Within PBEsol on HSE06 geometries, lead replacing silicon (Pb_Si) in alpha-quartz silicon dioxide (space group P3221, #154) (charge +1, spin 1/2, about C1 symmetry, nucleus: Pb with 4 O at 1.97 to 2.21 Å, part of the defect, 2.21 Å from the atom with the most spin) (remark: HSE06, which gave the structure, may spread the hole too far; the isotropic part lacks core polarization) is found to have an isotropic ²⁰⁷Pb hyperfine coupling a of -189 MHz and an axial ²⁰⁷Pb hyperfine coupling b (A∥ = a + 2b) of -9.91 MHz.
Within r2SCAN+rVV10, an inhibitor layer of hexanethiol (bound by HexSH → C6H13S* + ½ H2) on bare tungsten(110) (1.48 nm² cell, 0.7 molecules per nm²) is found to have a fractional coverage based on van der Waals radii of 0.27, a diameter of the largest opening between the molecules of 8.3 Å and a mean height of the topmost atoms of the molecules above the surface of 5.3 Å.